DFT results

Ba2SnSb2 (Immm, #71)
functional: r2SCAN+rVV10
states at Fermi level with spin-orbit coupling: 0.41 per eV per atom

TlAuUTe3 (P21/m)
functional: r2SCAN+rVV10
site moments (Au): -0.03 μB
site moments (U): 2.27 μB

Ba2OSe (Pnma)
functional: r2SCAN+rVV10
nearest neighbours (Ba–O): 2.48 Å
nearest neighbours (Ba–Se): 3.12 Å

ZrTaB4 (P6/mmm)
functional: DFT-r2SCAN
energy of formation: -0.89 eV/atom